When Rh₂Si₃Te₃ (No. 148) is calculated with r2SCAN+rVV10, the shear modulus μ is 69 GPa and the Young's modulus E is 171 GPa.
We ran r2SCAN+rVV10 on Na₃Zn₄InF₁₂ (No. 204) and found that its shear modulus μ is 33 GPa and its Young's modulus E is 87 GPa.
When Y₃NiPd (No. 12) is calculated with r²SCAN, the shear modulus μ is 26 GPa and the Young's modulus E is 70 GPa.
When NaLa₆O₉ (No. 166) is calculated with r²SCAN, the shear modulus μ is 30 GPa and the Young's modulus E is 81 GPa.